PBEsol gives cubic MnCo₂Ge (#225) a magnetic moment per atom of 1.25 Bohr magnetons per atom. Experiment gives it a saturation moment per atom of 1.27 μB (magnetisation measurement).
PBEsol gives orthorhombic Co₃Ru₃Al₅Ge (#65) ((2+2) SL) a magnetic moment per atom of 0.02 Bohr magnetons per atom.
MS-PBEl gives tetragonal MnSnNi₆ (#123) ((2+2) SL) a magnetic moment per atom of 0.71 Bohr magnetons per atom.
PBEsol predicts that rhombohedral V₃Cr₃Au₂ (#155) ((1+1) SL) (remark: doubtful) has a magnetic moment per atom of 0.12 Bohr magnetons per atom.
PBEsol gives Fe2PtPdSiGe (P4mm) (1 + 1 superlattice) a magnetic moment per atom of 0.61 Bohr magnetons per atom.
r2SCAN predicts that rhombohedral Er₂SbSe (#166) (remark: doubtful: the cells may be in different spin or electronic states, so their differences needn't come from the stated change) has a magnetic moment per atom of 1.26 Bohr magnetons per atom.
optPBE-vdW gives tetragonal DyCuOTe (#129) a magnetic moment per atom of 1.21 Bohr magnetons per atom.
PBEsol gives orthorhombic CaMnO₂ (#47) ((3+3) SL) a magnetic moment per atom of 1.24 Bohr magnetons per atom.
HSE06 predicts that GdLuO3 (P-3m1) (2 + 2 superlattice) has a magnetic moment per atom of 1.40 Bohr magnetons per atom.
WC predicts that tetragonal FeCoNi₂ (#123) has a magnetic moment per atom of 1.38 Bohr magnetons per atom.
PBEsol+SOC predicts that tetragonal TiCo₂Pt (#123) has a magnetic moment per atom of 0.35 Bohr magnetons per atom.
AM05 predicts that tetragonal Co₂Cu (#139) has a magnetic moment per atom of 0.99 Bohr magnetons per atom.
MGGAC gives orthorhombic Y₂Co₃RuSi₂Ge₂ (#25) ((1+1) SL) (remark: doubtful) a magnetic moment per atom of 0.07 Bohr magnetons per atom.
SCAN+rVV10 gives orthorhombic Nb₄Mn₃Fe (#47) a magnetic moment per atom of 0.15 Bohr magnetons per atom.
HSE03 gives monoclinic MnPtSe₄ (#12) a magnetic moment per atom of 0.52 Bohr magnetons per atom.
r2SCAN gives orthorhombic V₂Ni₃Pd₃ (#47) ((1+1) SL) a magnetic moment per atom of 0.13 Bohr magnetons per atom.
r2SCAN gives KGdS2 (R-3m) a magnetic moment per atom of 1.75 Bohr magnetons per atom.
HSE06 predicts that tetragonal Mn₂FeAl (#123) has a magnetic moment per atom of 2.27 Bohr magnetons per atom.
r2SCAN gives tetragonal Ta₄V₂FeRu (#123) ((2+2) SL) (remark: doubtful) a magnetic moment per atom of 0.00 Bohr magnetons per atom.
HSEsol gives monoclinic Eu₂HFCl₂ (#11) ((2+2) SL) a magnetic moment per atom of 2.33 Bohr magnetons per atom.
PBEsol predicts that Co6NiPt (P4/mmm) (2 + 2 superlattice) has a magnetic moment per atom of 1.36 Bohr magnetons per atom.
SCAN gives cubic BaSrRuNbO₆ (#216) ((1+1) SL) a magnetic moment per atom of 0.00 Bohr magnetons per atom.
TM predicts that monoclinic MoWFe₆ (#12) ((2+2) SL) has a magnetic moment per atom of 1.45 Bohr magnetons per atom.
PBEsol gives tetragonal HfTiCu₃ (#99) ((1+1) SL) a magnetic moment per atom of 0.03 Bohr magnetons per atom.
PBEsol gives tetragonal Mn₂FeIr₂CoGa₂ (#115) a magnetic moment per atom of 0.89 Bohr magnetons per atom.
r²SCAN0 predicts that tetragonal NdSF (#129) has a magnetic moment per atom of 1.00 Bohr magnetons per atom.
r2SCAN predicts that trigonal TiCrMo₂C₂N₂ (#164) ((2+2) SL) has a magnetic moment per atom of 0.11 Bohr magnetons per atom.
r2SCAN predicts that orthorhombic Co₈NiPd (#47) ((1+1) SL) has a magnetic moment per atom of 1.56 Bohr magnetons per atom.
v2-sregTM predicts that CeGdNiZn3 (Pmm2) (1 + 1 superlattice) has a magnetic moment per atom of 1.26 Bohr magnetons per atom.
OFR2 gives cubic Sr₂FeRuO₆ (#225) a magnetic moment per atom of 0.46 Bohr magnetons per atom.
r2SCAN gives tetragonal FeCo₄Pd₃ (#139) a magnetic moment per atom of 1.44 Bohr magnetons per atom.
vdW-DF-cx predicts that orthorhombic CoCuF₄ (#65) ((1+1) SL) (remark: doubtful: the run may have ended in a false, metastable or unconverged electronic or spin state) has a magnetic moment per atom of 0.55 Bohr magnetons per atom.